MoNbS4 (Cm, no. 8), 2D slab, 2-layer stack; optB88-vdW; work function: 6.28 eV
NbVO4 (I-4m2, no. 119), (100) face, 3.9-Å-thick slab; DFT-PBEsol; work function: 4.61 eV
CaSi, (100)-oriented film, thickness t ≈ 11 Å; DFT-r2SCAN; work function: 3.62 eV
SnNiCu2 (P2_1/m, no. 11), (010) face, 4.3-Å-thick slab; DFT-r2SCAN; work function: 4.60 eV
MnP-type PdGe (Pnma), (010) surface, 5.4 Å film; DFT-PBEsol; work function: 4.50 eV
rock-salt YSe (Fm-3m), (001) surface, 11.4 Å film; DFT-PBE; work function: 2.99 eV
TiIrSi2 (P21/m), (001) surface, 6.0 Å film; DFT-r2SCAN; work function: 4.99 eV
NbSe2, 2D slab; DFT-PBE; work function: 5.54 eV
HfZrCN (Pmn21), (100) surface, 6.4 Å film; r²SCAN+D3(BJ); work function: 3.65 eV
β-MnO2 (P42/mnm), (001) surface, 5.8 Å film; DFT-PBE (remark: not the ground state); work function: 5.78 eV [lab value: MnO2 (β, P42/mnm): work function 5.38 eV (pyrolytic, high vacuum after heat treatment)]
ordered Ta0.5Nb0.5As0.5P0.5 (Imm2, no. 44), (010) face, 6.8-Å-thick slab; DFT-PBEsol; work function: 4.51 eV
Mo2W5 (Fmmm, no. 69), (100) face, 7.9-Å-thick slab; DFT-PBEsol; work function: 4.32 eV
IrO2, neutral iridium vacancy in a sheet, supercell size: 36 atoms; DFT-PBEsol; work function: 6.46 eV
NiPtRu2 (P3m1, no. 156), (11-20) face, 8.1-Å-thick slab; DFT (LDA); work function: 4.78 eV
NiSi2 (Fm-3m, no. 225), (111) face, 15.6-Å-thick slab; DFT-PBEsol; work function: 4.61 eV [lab value: NiSi2 (Fm-3m): work function 5.03 eV]
Ni3Te2 (P2_1/m, no. 11), (010) face, 5.6-Å-thick slab; DFT-PBEsol; work function: 4.63 eV